DFT results

| Compound | Case | Method | Remark | Aluminum 2p3/2 core-electron binding energy shift (ΔCEBE) from the same level in the substrate [eV] |
|---|---|---|---|---|
| hydroxylated α-Al2O3 (0001) facet with bridge-bonded OH at a surface concentration of 15.3/nm² | Al atom (in C3H9Al, which has no bond to the surface; bonded to 3 C) of the adsorbed product of the step O-SiMe3* + Al2Me6 → O-Al2Me5* + SiMe4 (earlier: SiMe3(NMe2) binds at O-H and loses NMe2 as HNMe2), coverage 0.73 × 10¹⁴ cm⁻² | HSE06 ΔSCF on r2SCAN+rVV10 geometries | its lab check passed, but had no case like this; the product may have lower forms | -0.21 |